DFT results

thermal ALD of Mo on Mo(110) from Mo(C6H6)2, then O3, then H2, doses: 10 Pa for 2 s then 100 Pa for 10 s then 100 Pa for 10 s, with 5 s purges by a mean-field microkinetic model on RPBE//rev-vdW-DF2 (worse than guessing on published processes) (remark: this model missed its lab check; the model has no sink for the precursor's carbon, so any that stays limits growth; saturation is unsure, as dense layers rebuild the surface; unlimited, CVD-like growth from an endless supply of gas, with solid Mo2C favoured; the precursor alone deposits more if its residues can form a compound) -> net GPC (Mo, 300 °C) 40 atoms/nm², net GPC (Mo, 400 °C) 37 atoms/nm²